Simulation summary

C (Fd-3m), S substitutional (S_C), charge -1, spin 1/2, about C2v symmetry, nucleus: C with 4 C at 1.54 to 1.55 Å, 4.57 Å from the atom with the most spin, mean of 2 alike / DFT-HSE06 (remark: probably depends on the cell's size) / smallest-magnitude principal value of the ¹³C hyperfine tensor 15.3 MHz / A(¹³C) principal value (second largest in magnitude) 15.6 MHz / ¹³C hyperfine tensor eigenvalue with the largest absolute value 15.8 MHz / core polarisation term of the ¹³C isotropic HFCC 0.37 MHz
α-Al2O3 (R-3c), F–C complex (F_O–C_O), charge +1, spin 1, about C1 symmetry, nucleus: C with 4 Al at 1.93 to 2.10 Å, part of the defect and with the most spin / DFT-HSE06 (remark: the ground state is unsure) / smallest-magnitude principal value of the ¹³C hyperfine tensor -48.9 MHz / A(¹³C) principal value (second largest in magnitude) 50.7 MHz / ¹³C hyperfine tensor eigenvalue with the largest absolute value 58.9 MHz / core polarisation term of the ¹³C isotropic HFCC -77.4 MHz
HfZrO4 (Pc), C on O's site next to C on O's site, polar orthorhombic phase, Hf and Zr in alternate (001) planes, charge +1, spin 1/2, on the O site with 2 Hf and 2 Zr at a mean 2.19 Å and the O site with 2 Hf and 2 Zr at a mean 2.19 Å, about C1 symmetry, nucleus: C with 1 C at 1.30 Å, 2 Zr at 2.24 to 2.28 Å and 2 Hf at 2.43 to 2.62 Å, part of the defect and with the most spin / DFT-HSE06 (remark: this charge is never the stable one) / smallest-magnitude principal value of the ¹³C hyperfine tensor -22.7 MHz / A(¹³C) principal value (second largest in magnitude) -23.2 MHz / ¹³C hyperfine tensor eigenvalue with the largest absolute value 54.1 MHz / core polarisation term of the ¹³C isotropic HFCC -27.9 MHz
hexagonal BN, vacancy–C complex (v_N–C_B), at the measured lattice, charge -1, spin 1/2, about C1 symmetry, nucleus: C with 2 B at 1.55 to 1.71 Å and 1 N at 1.60 Å, part of the defect and with the most spin / DFT-HSE06 (remark: this charge is never the stable one) / smallest-magnitude principal value of the ¹³C hyperfine tensor 18.8 MHz / A(¹³C) principal value (second largest in magnitude) 20.1 MHz / ¹³C hyperfine tensor eigenvalue with the largest absolute value 196 MHz / core polarisation term of the ¹³C isotropic HFCC -67.6 MHz
4H-SiC (P63mc), As on Si's site next to Mg on Si's site, 4H polytype, charge 0, spin 1/2, on the quasi-cubic site of Si and the quasi-cubic site of Si, about C1 symmetry, nucleus: C with 4 Si at 1.88 to 1.90 Å, 2.87 Å from the atom with the most spin, the higher in isotropic coupling's size of 2 such / DFT-HSE06 / smallest-magnitude principal value of the ¹³C hyperfine tensor 10.3 MHz / A(¹³C) principal value (second largest in magnitude) 10.5 MHz / ¹³C hyperfine tensor eigenvalue with the largest absolute value 29.9 MHz / core polarisation term of the ¹³C isotropic HFCC -6.89 MHz
monoclinic ZrO2 (P21/c), Y–C complex (Y_Zr–C_O), charge +2, spin 1/2, on the O site with 3 Zr at a mean 2.09 Å, about C1 symmetry, nucleus: C with 2 O at 1.37 to 1.40 Å, 2 Zr at 2.31 to 2.54 Å and 1 Y at 2.67 Å, part of the defect and with the most spin / DFT-HSE06 / smallest-magnitude principal value of the ¹³C hyperfine tensor 20.4 MHz / A(¹³C) principal value (second largest in magnitude) 23.3 MHz / ¹³C hyperfine tensor eigenvalue with the largest absolute value 189 MHz / core polarisation term of the ¹³C isotropic HFCC -61.3 MHz